Calculated properties

- C8H6N2O2Se4 (space group P-1), +0.8% biaxial strain in the (100) plane: LDA hole effective mass (harmonic mean over directions) 0.461 m_0
- CuInC<sub>4</sub>N<sub>4</sub> (space group P-43m): LAK (remark: doubtful) hole effective mass (harmonic mean over directions) 6.435 m_0
- C<sub>2</sub>H<sub>2</sub>N<sub>2</sub>O (space group Pnma): r2SCAN+D3(BJ) hole effective mass (harmonic mean over directions) 3.821 m_0
- C<sub>22</sub>H<sub>12</sub>N<sub>2</sub>O<sub>2</sub>S (space group P-1), at 1 GPa: r2SCAN+D3(BJ) (remark: doubtful) hole effective mass (harmonic mean over directions) 5.429 m_0
- PbSnS<sub>2</sub> (space group Amm2), at the lattice parameters of PbSnSe<sub>2</sub>: r2SCAN+SOC (remark: doubtful) hole effective mass (harmonic mean over directions) 0.329 m_0
- ordered LaTa<sub>0.5</sub>Nb<sub>0.5</sub>O<sub>4</sub> (space group C2), (100) plane strained biaxially by +0.8%: HSE06 (remark: doubtful) hole effective mass (harmonic mean over directions) 1.719 m_0
- C<sub>10</sub>H<sub>9</sub>BrClNO<sub>2</sub> (space group P2<sub>1</sub>): HSE06+D3 (remark: doubtful) hole effective mass (harmonic mean over directions) 4.817 m_0
- PbZn<sub>3</sub>Se<sub>2</sub>Te<sub>2</sub> (space group Pmm2): PBEsol (remark: doubtful) hole effective mass (harmonic mean over directions) 0.284 m_0
- Zr2HfS4Se2 (space group Cm): r2SCAN+D3(BJ) (remark: doubtful) hole effective mass (harmonic mean over directions) 0.492 m_0
- CO<sub>2</sub> (space group Cmce), at 0.5 GPa: r2SCAN+rVV10 hole effective mass (harmonic mean over directions) 2.551 m_0
- ordered BeZn<sub>0.5</sub>Hg<sub>2.5</sub>S<sub>4</sub> (space group C2): SG4 hole effective mass (harmonic mean over directions) 0.262 m_0
- R-Nb<sub>2</sub>O<sub>5</sub>, (100) plane strained biaxially by -0.75%: r2SCAN+rVV10 hole effective mass (harmonic mean over directions) 1.882 m_0, elastic strain energy 1.186 meV atom⁻¹, average in-plane stress (σ<sub>xx</sub> + σ<sub>yy</sub>)/2 (tensile > 0) -1.881 GPa
- Mg<sub>3</sub>WO<sub>6</sub> (space group R3): MS2 hole effective mass (harmonic mean over directions) 1.878 m_0
- Cs<sub>2</sub>HgSe<sub>2</sub> (space group C2/m), (001) plane strained biaxially by +2.4%: r2SCAN hole effective mass (harmonic mean over directions) 1.198 m_0, elastic strain energy 3.792 meV atom⁻¹, average in-plane stress (σ<sub>xx</sub> + σ<sub>yy</sub>)/2 (tensile > 0) 0.587 GPa
- H3PO4 (space group Cm): HSE06+D3 (remark: doubtful) hole effective mass (harmonic mean over directions) 4.248 m_0
- ZnAlGaSe2Te2 (space group C2): PBEsol hole effective mass (harmonic mean over directions) 0.239 m_0, shear modulus (VRH average) 22.40 GPa, Young's modulus (Voigt–Reuss–Hill average) 56.24 GPa, ν<sub>H</sub> 0.255, polycrystalline longitudinal sound velocity 3.660 km/s